DFT results

| Formula | Symmetry | System | Theory | Remark | Result |
|---|---|---|---|---|---|
| amorphous Ga-Zn mixed oxide with a molar Ga-to-Zn ratio of 1:1 | - | O atom (bonded to 1 Ga and 3 Zn; 3.41 Å from the defect) at an O vacancy (charge +2; the missing O was bonded to 2 Ga and 1 Zn; nearest metals Ga at 1.9 Å, Ga at 2.0 Å, Zn at 2.2 Å, Zn at 3.1 Å and Ga at 3.2 Å) | HSE06 on r²SCAN geometries | such values missed their lab check; a learned potential made the glass | ¹⁷O quadrupole coupling C_Q (eQV_zz/h) 2.61 MHz |
| 4H-SiC | P6₃mc | gallium dopant on a silicon site (Ga_Si), ground-state configuration in each charge state | DD-r²SCAN | not checked against measurements | minimum principal component of the elastic dipole tensor for q = 0 (positive = expansive) 1.2 eV; median of the three elastic dipole tensor eigenvalues for the defect with charge 0 (positive when the crystal tends to expand) 8.7 eV; largest eigenvalue of the defect force-dipole tensor at charge 0 (positive when the defect expands the lattice) 8.9 eV |
| an isolated pair of neutral Ge and Ir atoms | - | lowest electronic state found, head-on collision, by centre-of-mass energy | scalar-relativistic PBE0 | not checked against measurements | distance of closest approach at 1000 eV 0.670 angstrom; distance of closest approach at 3000 eV 0.4963 angstrom |
| perovskite (SrTiO₃)_4 containing 1 substitutional Ba at Sr positions | - | (111) film clamped to the lattice of SrRuO3, space group Pm, pseudocubic axes a ≤ b ≤ c | PBEsol on r²SCAN+rVV10 geometries | this method missed its lab check; for one orientation of the dopants | optical relative permittivity parallel to a 6.27; ε_∞ (E ∥ b) 6.21; optical dielectric constant along the c axis 6.21 |
| polar orthorhombic (Pca21) Hf0.5Zr0.5O2 with Ba on 6.25% of the cation sites and Ta on 12.5% of the cation sites | - | stress-free, one quasi-random Hf13Zr13Ta4Ba2O64 cell, single domain, axis 1 the long one and 3 along the polarization as counted from fluorite | DFT-PBEsol | not checked against measurements | elastic constant C44 81 GPa; elastic constant C55 75 GPa; elastic constant C66 103 GPa |
| isolated Ir adatom on Ta(110) under 3% biaxial compressive strain | - | - | DFT-PBEsol | not checked against measurements | surface migration energy by the hopping mechanism, easiest direction 0.735 eV |
| amorphous SiOCN with 11% H (modelled as Si40O40N18C10H14) | - | reaction Si-N + HCl → Si-Cl + H-N of one molecule with one Si-N bond, at one 1.75 Å bond picked for a low product, with the attacked Si bonded to 2 O and 2 N, and the leaving N to 3 Si at angles of 125° and 126° to the bond, at the transition state | r²SCAN+rVV10 | the glass is a bond-switching model; the highest of 2 saddles | interatomic distance from the attacked Si center to the leaving-group N 1.95 angstrom; Si(attacked)–Cl(molecule) distance 2.47 angstrom; d(Cl_molecule–H_transferred) 2.20 angstrom; N(leaving)–H(transferred) distance 1.04 angstrom |
| amorphous-phase Ga₂O₃ | - | Ga atom (bonded to 5 O; 3.73 Å from the defect) at interstitial H (charge +1; as a hydroxyl; nearest metals Ga at 2.3 Å, Ga at 2.6 Å, Ga at 2.7 Å, Ga at 2.8 Å and Ga at 2.9 Å) | LAK on r²SCAN geometries | such values missed their lab check; a learned potential made the glass; includes a lasting rearrangement of the glass | quadrupole interaction constant C_Q of the ⁷¹Ga nucleus 18.1 MHz |